First-principles data

r2SCAN gives orthorhombic Rh<sub>3</sub>Au<sub>2</sub>In<sub>8</sub> (No. 65) an unscreened plasma energy of the conduction electrons of 4.87 eV, a lowest principal unscreened plasma frequency of 4.77 eV, a lowest plasmon energy ħω_pl of 11.82 eV, a plasmonic figure of merit −ε′/ε″ at 633 nm of 0.34, a solar energy absorption of an opaque layer of 37 % and a luminous transmittance of a 10 nm thick film of 31 %.
HSE06 gives orthorhombic FrLiCmO<sub>3</sub> (No. 63) a calculated direct gap E<sub>g</sub>^dir of 0.70 eV.
r2SCAN+rVV10 predicts that orthorhombic Y<sub>5</sub>Bi<sub>2</sub>Sb<sub>2</sub> (No. 64) has a N(E<sub>F</sub>) with SOC of 0.49 per eV per atom.
r2SCAN gives tetragonal LaGaSi (No. 109) a spectral reflectance R(λ) at 450 nm of 45 %, a spectral reflectance R(λ) at 550 nm of 45 %, a spectral reflectance R(λ) at 633 nm of 51 % and a spectral reflectance R(λ) at 650 nm of 52 %.
r2SCAN predicts that monoclinic V<sub>3</sub>As<sub>2</sub> (No. 12) has a calculated band gap of 0.0 eV.
HSE06 gives monoclinic Sr<sub>3</sub>La<sub>2</sub>UAs<sub>6</sub> (No. 12) a calculated band gap of 1.2 eV.
r2SCAN predicts that LiPb2IO6 (C2/m) has a V<sub>zz</sub> at the Li nucleus of -0.017 ×10²¹ V/m², a lithium electric field gradient (EFG) asymmetry parameter of 0.74, a Li quadrupolar coupling constant C<sub>Q</sub> (absolute value) of 0.016 MHz, a highest pure quadrupole resonance frequency of lithium of 0.009 MHz, a V<sub>zz</sub> at the Pb nucleus of -4.09 ×10²¹ V/m² and a lead electric field gradient (EFG) asymmetry parameter of 0.39.
r2SCAN+rVV10 predicts that monoclinic C<sub>12</sub>H<sub>6</sub>N<sub>2</sub>O<sub>2</sub>S<sub>2</sub> (No. 14) has a stiffness matrix element C<sub>44</sub> of 11.4 GPa, a stiffness matrix element C<sub>55</sub> of 17.4 GPa, a stiffness matrix element C<sub>66</sub> of 10.0 GPa, a stiffness matrix element C<sub>15</sub> of -8.1 GPa, a stiffness matrix element C<sub>25</sub> of 3.8 GPa and a stiffness matrix element C<sub>35</sub> of -19.2 GPa.
r2SCAN predicts that orthorhombic La<sub>3</sub>Au<sub>4</sub>Zn<sub>4</sub> (No. 71) has a spectral reflectance R(λ) at 450 nm of 54 %, a spectral reflectance R(λ) at 550 nm of 59 %, a spectral reflectance R(λ) at 633 nm of 63 % and a spectral reflectance R(λ) at 650 nm of 64 %.
r2SCAN predicts that hexagonal Zr<sub>4</sub>ZnC<sub>3</sub> (No. 194) has a V/N of 15 Å3/atom.
r2SCAN+rVV10 predicts that Cu3Zn(OH)6Cl2 (P-3m1) has an O–H nearest-neighbor distance of 0.98 Å, a Cu–O nearest-neighbor distance of 1.96 Å, a Zn–O nearest-neighbor distance of 2.11 Å and a H–Cl nearest-neighbor distance of 2.27 Å.
r2SCAN predicts that orthorhombic CsTcO<sub>4</sub> (No. 62) has a V/N of 20 Å3/atom.
r2SCAN predicts that rhombohedral Zr<sub>2</sub>Au<sub>3</sub>Zn<sub>3</sub> (No. 160) has a stiffness matrix element C<sub>11</sub> of 187 GPa, a stiffness matrix element C<sub>12</sub> of 118 GPa, a stiffness matrix element C<sub>13</sub> of 102 GPa, a stiffness matrix element C<sub>33</sub> of 203 GPa, a stiffness matrix element C<sub>44</sub> of 20.2 GPa and a stiffness matrix element C<sub>14</sub> of -18.9 GPa.
r2SCAN predicts that triclinic Nb<sub>7</sub>O<sub>13</sub> (No. 2) has a Nb–O nearest-neighbor distance of 1.86 Å.
GW (G₀W₀@r2SCAN) gives tetragonal AcOBr (No. 129) a calculated band gap of 6.4 eV.
r2SCAN predicts that MgRh6Bi4 (P-6m2) has a spectral reflectance R(λ) at 450 nm of 50 %, a spectral reflectance R(λ) at 550 nm of 51 %, a spectral reflectance R(λ) at 633 nm of 50 % and a spectral reflectance R(λ) at 650 nm of 50 %.